Task: estimate the DFT-r2SCAN result for Cd11 Hg4 In1 S24 Zn8 [No. 156] (remark: doubtful: the moment doesn't fit the electron count, so bands are partly filled on this k-mesh).
Answer: calculated largest energy gap near the Fermi level 0.894 eV and calculated energy separation between the highest filled and lowest empty states 0.000 eV

Q: What does B3PW91 give for a neutral Rh-on-Co antisite in RhCo3Sb12 [R-3] (32-atom cell)?
A: The calculated largest energy gap near the Fermi level is 0.677 eV and the calculated energy separation between the highest filled and lowest empty states is 0.677 eV.

Task: estimate the DD-RSH-CAM result for a neutral missing K atom in Cd1 K2 N12 [No. 12] (45-atom supercell).
Answer: calculated largest energy gap near the Fermi level 4.492 eV and maximum local spin moment 0.159 Bohr magnetons

Measurements on undoped CuSbS2 (Pnma) find a band gap of 1.5 eV (approximate).
Q: What does DFT-HSE06 give for C incorporated on the S sublattice (3-fold site) in chalcostibite CuSbS2 (12.5% C-doped) (remark: doubtful: the cells may differ in a second way, such as a distortion that only some of them made, so their differences needn't come from the stated change)?
A: The calculated largest energy gap near the Fermi level is 0.436 eV.

Q: What does DFT-HSE06 give for LiLa2FeO6 [R-3] (remark: not the ground state)?
A: The calculated largest energy gap near the Fermi level is 2.454 eV, the calculated energy separation between the highest filled and lowest empty states is 2.454 eV and the maximum local spin moment is 2.784 Bohr magnetons.

Q: What does DFT-PBEsol give for neutral Hf on the Na site in Au3 Hf1 Na1 Te4 [No. 215] (36-atom supercell)?
A: The calculated largest energy gap near the Fermi level is 0.533 eV and the calculated energy separation between the highest filled and lowest empty states is 0.000 eV.

Q: What does DFT-r2SCAN give for P incorporated on the Se sublattice (site 2 of 2) in a sheet of Mo2 S1 Se2 Te1 (1 out of 12)?
A: The calculated largest energy gap near the Fermi level is 0.855 eV and the calculated energy separation between the highest filled and lowest empty states is 0.332 eV.

Task: estimate the mBEEF result for neutral interstitial I in I4 Sr1 [No. 2] (30-atom supercell).
Answer: calculated largest energy gap near the Fermi level 0.724 eV and calculated energy separation between the highest filled and lowest empty states 0.724 eV

Task: estimate the DFT-HSE06 result for O2 Sc1 [No. 12].
Answer: calculated largest energy gap near the Fermi level 5.231 eV and calculated energy separation between the highest filled and lowest empty states 5.231 eV

Task: estimate the LC-ωPBE result for InSnVBr6 [P312] (remark: doubtful: it relaxed to a cell whose proportions differ from the given one's by over 8%).
Answer: calculated largest energy gap near the Fermi level 4.736 eV, calculated energy separation between the highest filled and lowest empty states 4.736 eV and maximum local spin moment 2.686 Bohr magnetons

Task: estimate the DFT (LDA) result for a neutral missing Sb atom in Al1 Ga1 N1 Sb1 [No. 9] (40-atom supercell) (remark: doubtful).
Answer: calculated largest energy gap near the Fermi level 0.205 eV

Q: What does DFT-HSE06 give for Nb1 O5 Ta1 [No. 10]?
A: The calculated largest energy gap near the Fermi level is 3.220 eV and the calculated energy separation between the highest filled and lowest empty states is 3.220 eV.